Calculated properties

Formula; Symmetry; Functional; Elastic tensor component C11 [GPa]; Elastic tensor component C12 [GPa]; Elastic tensor component C13 [GPa]; Elastic tensor component C33 [GPa]; Elastic tensor component C44 [GPa]; Elastic tensor component C66 [GPa]
CoPrSb2; P4/nmm, tetragonal; r²SCAN; 137; 49.2; 44.4; 111; 37.7; 45.7